compound & symmetry & system & theory & remark & result \\
\hline
otherwise H-terminated Ge(001)-(2×1) & - & reaction SiH3* + H* → SiH2* + H2(g) (elimination from an adsorbed fragment; the group's H leaves with the other site's H) at neighbouring atoms of two dimers in one row (Ge-SiH3 and Ge-H), 2.56 nm² cell & r²SCAN+rVV10 & not checked against measurements; may be too high, as the path was followed without spin & energy barrier 2.51 eV \\
bond scission in adsorbed SiF$_{2}$I yielding SiFI* + F* on the Si/Ti-terminated (131) plane of the C54 polymorph of TiSi$_{2}$ (Miller indices for a < b < c) & - & - & RPBE//rev-vdW-DF2 & not checked against measurements & energy change of the surface reaction, each species adsorbed on its own -0.63 eV \\
SiCl(CH$_{3}$)$_{3}$ on the (111) surface of nickel & - & - & rev-vdW-DF2 & this method missed its lab check on binding energies & harmonic free energy of adsorption at 10 Pa and 200 °C 0.61 eV; harmonic free energy of adsorption at 10 Pa and 300 °C 0.84 eV; harmonic free energy of adsorption at 10 Pa and 400 °C 1.07 eV \\
amorphous SiO$_{2}$ with 4.1×10¹⁴ OH/cm² & - & reaction O-H* + HfCl4 → O-HfCl3* + HCl at a full inhibitor layer of 1,2,4-triazole (bound by triazole + OH* → C2H2N3* + H2O; 3.4 per nm²), 1.45 nm² cell, gas at 10 Pa & transition-state theory on rev-vdW-DF2//r²SCAN+rVV10 & not checked against measurements; one patch of a glass that a learned potential made; the slab has a lower form; with estimated vibrations & log10 of the net turnover frequency in s⁻¹ at 150 °C, neglecting competing reactions -15.3; log10 of the net turnover frequency in s⁻¹ at 250 °C, neglecting competing reactions -10.8; log10 of the net turnover frequency in s⁻¹ at 350 °C, neglecting competing reactions -9.2 \\
2H-WS2 & P63/mmc & Sb on W's site & r²SCAN+rVV10 & - & d$_{min}$(Sb–S), q = 0 2.49 Å; off-center distance of the Sb dopant, charge state 0 0.14 Å; d$_{min}$(Sb–S), q = -1 2.49 Å; off-center distance of the Sb dopant, charge state -1 0.12 Å; d$_{min}$(Sb–S), q = -2 2.55 Å; off-center distance of the Sb dopant, charge state -2 0.05 Å \\
isolated neutral Ta–Bi atom pair & - & lowest electronic state found, head-on collision, by centre-of-mass energy & scalar-relativistic ωB97M-V & not checked against measurements; lacks spin-orbit coupling, which matters here & minimum internuclear distance at a collision energy of 1 eV 2.106 Å; minimum internuclear distance at a collision energy of 3 eV 2.017 Å; minimum internuclear distance at a collision energy of 10 eV 1.835 Å; minimum internuclear distance at a collision energy of 30 eV 1.597 Å; minimum internuclear distance at a collision energy of 100 eV 1.301 Å \\
amorphous oxide of Ga and Zn in the atomic ratio 1:1 & - & Ga atom (bonded to 4 O; 3.77 Å from the defect) at an O vacancy holding two H (charge 0; as two H on metals; the missing O was bonded to 2 Ga and 2 Zn; nearest metals Ga at 1.9 Å, Zn at 2.3 Å, Zn at 2.7 Å, Zn at 3.0 Å and Ga at 3.0 Å) & HSE06 on r²SCAN geometries & such values missed their lab check; a learned potential made the glass & ⁷¹Ga NMR quadrupolar coupling parameter C_Q 14.6 MHz \\
TiO$_{2}$ (anatase, 8 f.u.) with Ti partially replaced by 2 Sc and 2 Ta & - & lowest arrangement found, stress-free, space group P-1 & r²SCAN+rVV10 & not checked against measurements & mean distance between titanium and its coordinating neighbours 1.956 Å; Ti effective coordination number 5.9; mean distance between scandium and its coordinating neighbours 2.067 Å; Sc effective coordination number 5.9; mean distance between tantalum and its coordinating neighbours 1.969 Å; Ta effective coordination number 5.8 \\
SiMe2Cl2 adsorbed on bare Si(100), with buckled dimers (p(2×2)) & - & coverage 0.85 per nm², intact & r²SCAN+rVV10 & at best metastable, as a reacted form is lower in r2SCAN+rVV10 & shortest Cl(adsorbate)-Si(surface) bond length 2.50 Å; largest change in silicon-chlorine bond length on adsorption 0.083 Å; largest change in silicon-carbon bond length on adsorption -0.011 Å \\
H_i defect in amorphous In-Ga-Zn oxide, cation ratio In:Ga:Zn = 1:1:2 & - & mean over sites, Fermi level at the conduction band minimum, against ½H2 & HSE06 (relaxed in HSE06) & a learned potential made the glass; not checked against measurements & defect formation energy, q = +1 -0.69 eV; defect formation energy ΔE$_{f}$(q = -1) with q = -1 limited to hydride geometries 0.96 eV \\
2H-MoS$_{2}$ & - & point defect $\mathrm{H_{i}}$, 2H polytype, at the measured lattice, charge +1, C3v symmetry, local vibrational mode: the 2nd highest of 2, a bend or wag of H across its bond to S, 2-fold degenerate & RPBE & - & harmonic vibrational frequency 500 cm⁻¹ \\
Al$_{3}$Ni & Pnma & 0.2 at.% excess Al & PBEsol + transition-state theory with r²SCAN vibrations & the same calculation in r2SCAN missed its lab check on diffusion in compounds; leaves out a mechanism that could be faster; a lower path may exist & local Arrhenius slope −k$_{B}$ ∂ln D/∂(1/T) at 300 °C for net-transport, non-tracer D of Al along c 2.29 eV; log₁₀(D$_{c}$ / cm² s⁻¹) for net Al transport at 100 °C (non-tracer) -30.9; log₁₀(D$_{c}$ / cm² s⁻¹) for net Al transport at 300 °C (non-tracer) -20.2; log₁₀(D$_{c}$ / cm² s⁻¹) for net Al transport at 400 °C (non-tracer) -17.2 \\
YAl3N4 & Cm & C on Al's site, an ordered alloy, on the 2a site with 4 N neighbours at a mean 1.96 Å & DD-RSH-CAM & this method missed its lab check & (+1/−1) thermodynamic transition level above the valence band edge 3.03 eV; (+1/−1) thermodynamic transition level below the conduction band edge 1.24 eV \\
aqueous species In(C$_{5}$HF$_{6}$O$_{2}$)(H$_{2}$O)$_{4}$²⁺ & - & octahedral, singlet, ligand bound by 2 carbonyl O; ligand, in any protonation state: hexafluoroacetylacetonate & B3LYP-D4/C-PCM with 12 explicit outer waters & - & mean bond length from In to the ligand's carbonyl O 2.196 Å; average In–OH₂ bond length 2.172 Å; n$_{HB}$ donated to outer-shell waters 8; number of solute–outer water hydrogen bonds with the solute as acceptor 1 \\
beta-Si3N4 & P63/m & interstitial Ir, in its lowest form at each charge & r²SCAN & the supercell may bias an open shell's anisotropy; not checked against measurements & P$_{min}$ (q = 0), lowest principal value of the elastic dipole tensor P$_{ij}$ (P > 0 for expansion) 5.2 eV; intermediate eigenvalue of the elastic dipole tensor in charge state 0 (positive for lattice expansion) 7.1 eV; maximum eigenvalue of the elastic dipole tensor P$_{ij}$ for q = 0 (positive = expansive) 11.1 eV \\
hydroxylated α-Al$_{2}$O$_{3}$(0001) slab bearing 15.3 bridging OH per square nanometer of surface & - & band of the O-H stretch of hydrogen-bonded OH bonded to two Al (the higher in wavenumber of 2 such; one mode per cell) at the reacting site after the step O-H* + Hf(OMe)4 → O-Hf(OMe)3* + MeOH, 1.4 nm² cell & PBEsol & such values missed their lab check in r2SCAN+rVV10; the product may have lower forms & harmonic frequency 3203 cm⁻¹ \\
amorphous 1:3:2 indium-gallium-zinc oxide & - & Ga atom (bonded to 4 O; 3.19 Å from the defect) at an O vacancy (charge 0; the missing O was bonded to 1 In and 3 Ga; nearest metals Ga at 1.4 Å, Ga at 1.5 Å, Ga at 2.4 Å, In at 2.4 Å and Ga at 3.2 Å) & LAK on r²SCAN geometries & such values missed their lab check; a learned potential made the glass & ⁷¹Ga NMR quadrupolar coupling parameter C_Q 16.0 MHz \\
CuAl$_{2}$ & I4/mcm & Cl bound to the Cu vacancy, Cl next to 4 Al and 2 Cu, one Al atom moved from its own site to a site of Cu & r²SCAN+rVV10 on rescaled r²SCAN geometries & not checked against measurements & binding energy of interstitial chlorine to the vacancy excluding ZPE (positive for attraction) 0.72 eV; vacancy trap binding energy for the chlorine interstitial (attraction positive, r2SCAN ZPVE included) 0.72 eV \\
Fd-3m Si_(1−x)Bi_x with x = 1.56% (7.7×10²⁰ substitutional Bi atoms per cm³) & - & periodic array of neutral dopants, at the undoped r2SCAN lattice, no spin-orbit coupling & r²SCAN & not checked against measurements & root-mean-square matrix element for electron scattering by dopants, multiplied by the cell volume, at wavevector transfer 0.58 Å⁻¹ and 0.04 eV from the band edge 40 eV Å³ \\
free-standing (001) slab of polar orthorhombic (Pca21) ZrO$_{2}$ with 8 cation layers & - & polar axis c, bare, faces named by its polarization as cut & LDA on r²SCAN+rVV10 geometries & not checked against measurements & ΔE$_{bulk}$ of the parent phase relative to the m-phase (P21/c) 40.1 meV per cation \\
the reaction Rh(C2H4)* → Rh* + C2H4* on Rh(211) & - & - & RPBE//rev-vdW-DF2 & the saddle is mainly another motion than the bond's breaking & energy barrier for the surface reaction from the adsorbed initial state 0.75 eV \\
atomic O adlayer on Cu(111) & - & 0.9 nm² cell & rev-vdW-DF2 & the surface itself rearranges; may be far too high, as forms that rebuild the surface were set aside & work function at an adsorbate density of 12.2 nm⁻² 6.77 eV; average net Bader charge on each adsorbate at 12.2 nm^-2 -0.87 e \\
HfO$_{2}$ (polar orthorhombic Pca2₁) doped with Y on 12.5% of the cation sublattice and charge-balanced by vacancies on 3.12% of O sites & - & stress-free, one quasi-random Hf28Y4O62 cell, uniform polarization reversal with the polar and spacer layers swapping roles & HSE06 on r²SCAN+rVV10 geometries & not checked against measurements & barrier height for polarization switching 45.9 meV per formula unit \\
a-InGaZnO$_{4}$ with OH coverage of 6.9 nm⁻² & - & I atom (bonded to Si; accepting an H bond from O) of intact adsorbed SiH2I2, coverage 0.86 per nm² & r²SCAN ΔSCF on r²SCAN+rVV10 geometries & not checked against measurements; one small patch, and a learned potential made the glass; the surface is metastable, as it has a lower form; at best metastable, as a reacted form is lower & I 3d5/2 core-electron binding energy shift (ΔCEBE) relative to I bound to Si in an isolated SiH$_{2}$I$_{2}$ molecule -1.23 eV; I 3d5/2 CLS in the initial-state approximation, relative to I bonded to Si in isolated SiH$_{2}$I$_{2}$ molecules -0.20 eV; screening contribution to the I 3d5/2 binding energy shift with respect to I bound to Si in gaseous SiH$_{2}$I$_{2}$ -1.03 eV \\